formula & space group & system & method & remark & change in the rigid work of separation per Ag atom (from the pure crystal's) [eV] & peak traction (in rigid separation, estimated at r2SCAN's peak opening) [GPa] & relative change in the peak traction (from the pure crystal's, estimated at r2SCAN's peak opening) [%] \\
\hline
Cu & Fm-3m & cleavage through a sheet of Ag on Cu sites in the (111) plane, 6.03 Ag atoms/nm² (1 per 3 primitive surface cells), charge-neutral supercell, cleaved between atomic layers 2.06 Å apart & RPBE on rescaled r2SCAN geometries & not checked against measurements & -0.36 & 15.0 & -13.3 \\